Calculated properties

RhCo (Pm) by PET-OMat-S (machine-learned potential) => energy of formation 0.07 eV per atom
NiCu3Al4 (Pmmm) by DFT (PBE) (remark: doubtful: it includes the strain energy of another functional's geometry) => energy of formation -0.29 eV per atom
Ni2RhAl3 (P4/mmm) by r2SCAN meta-GGA => energy of formation -0.84 eV per atom
VWO5 (Pmn2_1) by r2SCAN meta-GGA => energy of formation -2.40 eV per atom
TiNbO4 (Cmmm) by DFT (PBEsol) => energy of formation -2.91 eV per atom
W2Mo2GeSi7 (P4mm) by DFT (PBE) => energy of formation -0.36 eV per atom
AuCu3-type LaTl3 by DFT (PBEsol) => energy of formation -0.40 eV per atom [measured: formation enthalpy -181 kJ/mol (AuCu3 type, 298 K, calorimetry)]
SnSi3Ge4 (I-42m) by DFT (PBEsol) => energy of formation 0.04 eV per atom
Sc3TaO7 (Cmmm) by DFT (PBEsol) (remark: doubtful: it includes the strain energy of another functional's geometry) => energy of formation -3.29 eV per atom
CdSnCl4 (C2/m) by rev-vdW-DF2 => energy of formation -1.17 eV per atom
Zr2HfSiO8 (Cmm2) by DFT (PBE) => energy of formation -3.15 eV per atom
Zr5CN4 (R-3m) by PET-MAD-S 1.6 (machine-learned potential) => energy of formation -1.82 eV per atom
HfNb3O8 (P-42m) by DFT (PBEsol) => energy of formation -2.68 eV per atom
Re2Se3Te (Pmn2_1) by DFT (PBEsol) (remark: doubtful: it includes the strain energy of another functional's geometry) => energy of formation -0.04 eV per atom
WAg (Cmmm) by DFT (PBEsol) => energy of formation 0.64 eV per atom
NiAu7 (Fm-3m) by r2SCAN meta-GGA => energy of formation 0.07 eV per atom